Calculations on TaNiCu (P-6m2) with DFT (r2SCAN) yield a ρab (phonon-limited, 300 K) of 29.86 μΩ·cm, a phonon-limited resistivity along the c axis at 300 K of 24.18 μΩ·cm, an electron-phonon coupling parameter of 0.739 and a mean free path of electrons at 300 K of 3.296 nm.

Calculations on Zn2Sn (Fm-3m) with DFT (PBEsol) (remark: without LO-TO splitting) yield a highest optical phonon frequency at Γ of 148 1/cm.

Calculations on Y3ScC2Se2 (No. 156) with PET-OMat-S (machine-learned potential) yield a compression modulus of 100 GPa.

Calculations on SrFe2SiP (I4mm) with MACE-MPA-0 (machine-learned potential) yield a cell volume per atom of 16.6 A^3/atom.

With hybrid DFT (HSE06), we obtain for ZnTl2SnP4 (No. 121) a cell volume per atom of 24.9 A^3/atom.

Calculations on TaCrSiC3 (P3m1) with PET-OMat-S (machine-learned potential) yield a cell volume per atom of 11.8 A^3/atom.

Calculations on LaGaF6 (No. 148) with DFT (r2SCAN) (remark: doubtful) yield an E_form of -3.62 eV atom⁻¹.

With PET-OMat-S (machine-learned potential), we obtain for Ti3Mo2Ni (No. 123) a compression modulus of 159 GPa.

Calculations on In3AlSb2As2 (C2) with DFT (r2SCAN) yield an E_form of -0.34 eV atom⁻¹.

With DFT (PBEsol), we obtain for Al4BAs4Sb (No. 160) a compression modulus of 71 GPa.

Calculations on lithium indium ditelluride (No. 164) with PBE0+SOC (remark: without LO-TO splitting) yield a highest optical phonon frequency at Γ of 239 1/cm.

Calculations on Mn3RhAs (No. 115) with LDA+SOC yield a computed band gap Eg of 0.00 eV.

Calculations on NbNi2 (No. 71) ((001) biaxial strain, ε = +1.2%) with DFT (r2SCAN) yield a computed band gap Eg of 0.00 eV.

Calculations on AgHg2ScSe3S (No. 8) with GW (G0W0 from r2SCAN) yield a computed direct band gap of 1.605 eV.

Calculations on ScMoN3 (No. 40) ((100) in-plane biaxial strain of +4.5%, no out-of-plane cell relaxation) with r2SCAN+rVV10 yield an energy difference ΔE with respect to the unstrained lattice of 41.50 meV/atom and an avg. in-plane stress (+ = tension) of 9.921 GPa.

With HSE06+BSE, we obtain for AgBiF4 (P4/mmm) a lowest direct exciton binding energy of 0.950 eV and an index of refraction n at a wavelength of 589 nm accounting for electron-hole attraction of 1.831.

Calculations on Al2Se5 (I4/m) (+1% biaxial strain in the (001) plane, other dimensions held) with WC yield a computed band gap Eg of 1.54 eV.

Calculations on Ga2AlP2Sb (P3m1) (at 1.5 GPa) with DFT (r2SCAN) yield a minimum optical phonon frequency ω_min at the Γ point (imaginary modes negative) of 50.36 1/cm, a mean phonon thermal conductivity κph at a temperature of 300 K of 24.33 W m⁻¹ K⁻¹, a phonon thermal conductivity κph in the plane normal to c at 300 K of 28.56 W m⁻¹ K⁻¹, a lattice contribution to the c-axis thermal conductivity at 300 K of 15.87 W m⁻¹ K⁻¹ and an isotopically pure lattice thermal conductivity κ_pure at 300 K, averaged over x, y and z of 24.88 W m⁻¹ K⁻¹.

Calculations on YAg3P (No. 99) with r2SCAN+SOC yield a cell volume per atom of 19.7 A^3/atom.

Calculations on Cd3Hg2S4Te (No. 44) ((100) biaxial strain, ε = +1.5%) with r2SCAN+SOC (remark: doubtful: the gap is so narrow that the bands may be crossed or inverted) yield a computed band gap Eg of 0.04 eV.

With r2SCAN+D3(BJ), we obtain for TaMoS3Te (P3m1) a minimum optical phonon frequency ω_min at the Γ point (imaginary modes negative) of 24.36 1/cm.

Calculations on VPtAl2 (No. 123) with r2SCAN-L yield a mean density of states in a window of roughly ±0.2 eV centred on EF of 0.622 states/eV per atom and a mean Fermi velocity ⟨vF⟩ of 3.571 10⁵ m/s.

With mBEEF, we obtain for SrHfP2 (No. 166) a mean density of states in a window of roughly ±0.2 eV centred on EF of 0.080 states/eV per atom.

Calculations on CdZnSnSe4 (No. 82) ((001) in-plane biaxial strain of +2%, no out-of-plane cell relaxation) with DFT (r2SCAN) (remark: doubtful) yield a low-frequency dielectric constant of 10.5.